Compound & Space group & Case & Method & Remark & Substitution energy [eV] \\
\hline
ordered Hf$_{0.5}$Ti$_{0.5}$Si$_2$ & #2 & yttrium on the hafnium site, sublattice concentration 1/6 & SevenNet-l3i5 (machine-learned potential) & - & 0.70 \\
Bi$_3$V$_3$N$_8$ & #6 & tin on the vanadium site (site 3 of 3), sublattice concentration 1/6 & MACE-MPA-0 (machine-learned potential) & - & 2.60 \\
Sc6NiTe2 & P31m & Se substituting for Te, 1 in 6 & vdW-DF-cx & doubtful: it includes the strain energy of another functional's geometry & -0.58 \\
MoSSe & #187 & antimony on the selenium site (site 2 of 2), sublattice concentration 1/12 & r2SCAN+D3(BJ) & - & 2.17 \\
ordered Sn$_{0.125}$Si$_{0.875}$ & #215 & boron on the silicon site (next to 4 Si), sublattice concentration 1/28 & PET-OMAD-S (machine-learned potential) & - & 0.37 \\
MoTe$_4$Br & #2 & phosphorus on the tellurium site (site 1 of 4), sublattice concentration 1/16 & DFT (r2SCAN) & doubtful: it includes the strain energy of another functional's geometry & 1.01 \\
NbWMo & #156 & zirconium on the niobium site, sublattice concentration 1/9 & DFT-PBEsol & - & 0.44 \\
ordered BiSbSe$_{0.5}$S$_{0.5}$Te$_2$ & - & tin on the antimony site (site 2 of 2) in a sheet, sublattice concentration 1/4 & DFT-PBE & doubtful & 0.00 \\
Sc3InN4 & C2/m & Al substituting for In, 1 in 6 & DFT (r2SCAN) & - & -2.32 \\
NbW$_3$S$_8$ & #25 & phosphorus on the sulfur site (site 3 of 4), sublattice concentration 1/16 & MACE-MPA-0 (machine-learned potential) & doubtful: it includes the strain energy of another functional's geometry & 1.38 \\
ordered NaReAs$_{0.5}$P$_{0.5}$ & #99 & tellurium on the phosphorus site, +3% biaxial strain in the (001) plane, 1/4 doping & DFT (LDA) & doubtful: it includes the strain energy of another functional's geometry & 0.84 \\
sperrylite (PtAs$_2$) & - & cobalt on the platinum site, sublattice concentration 1/8 & DFT (r2SCAN) & doubtful & 1.28 \\
InGa2AsSb2 & P3m1 & Sn substituting for Ga (next to 3 As and 1 Sb), 1 in 8 & PET-MAD-S 1.6 (machine-learned potential) & - & 0.60 \\
ordered Zr$_{0.25}$Ti$_{0.75}$N & #65 & vanadium on the zirconium site, sublattice concentration 1/4 & PET-OMat-S (machine-learned potential) & - & 1.28 \\
TiSnS$_4$ & #156 & indium on the tin site, sublattice concentration 1/4 & SevenNet-0+D3(BJ) (machine-learned potential) & - & 0.29 \\
NbP & #109 & hafnium on the niobium site, sublattice concentration 1/18 & DFT (r2SCAN) & - & -0.25 \\